Computed values

PBEsol on rescaled r²SCAN geometries run on TaSi2 [P6222], free-standing 0.78 nm thick (10-11) film, 20 atomic layers, both faces Si-terminated and cut 0.67 Å above the next Si layer, 300 K, current along [1-210] (remark: not checked against measurements) finished: ballistic-limit G/W = 1.87 G₀/nm, Sharvin conductance per unit area = 0.186 ×10¹⁵ S/m², ballistic conductance per unit area relative to bulk = 0.498, CRTA conductivity divided by the bulk value at identical τ = 0.216
ωB97M-V/C-PCM//B3LYP-D4 run on acidic Si–O hydrolysis (cluster: Si(CH3)2(OH)-OH, model for: low-k SiCOH, etchant: aq. H3O⁺), 3 added explicit waters, c(etchant) = 1 mol/L, along the associative path (remark: this method missed its lab check; in ωB97M-V/SMD it lies below a neighboring minimum, so is no barrier from that side; probably too high, as the hydronium must stay beside the bond) finished: Gibbs free energy difference ΔG at 25 °C of transition state 1 (Si-O formation accompanied by H transfer) with respect to the sum of the isolated reactants = 70.7 kJ/mol, ΔG(separated reactants → TS2) for Si–O bond cleavage with transfer of hydrogen at 25 °C = 69.2 kJ/mol
r2SCAN run on substitutional yttrium on an tantalum site in a-Ta39Al14N47, site-averaged (remark: not checked against measurements; a learned potential made the glass) finished: E_sub with μ_Y and μ_Ta set to the bulk elements = -0.50 eV
optB88-vdW on rev-vdW-DF2 geometries run on bare Ti(0001), ordered monolayer of the amine C6H7N (R-NH2 → RNH2*, R = phenyl), 4.49 molecules per nm², 2 per cell (remark: this kind of calculation missed its lab check; r2SCAN+rVV10's magnetism here may be an artefact; such changes were mostly too negative; noisy by about 0.05 eV; not every molecule is bonded to the surface; a ring has leant over, and binds through its carbons; without spin, though the layer may be magnetic) finished: overlayer-induced change in work function ΔW = -1.78 eV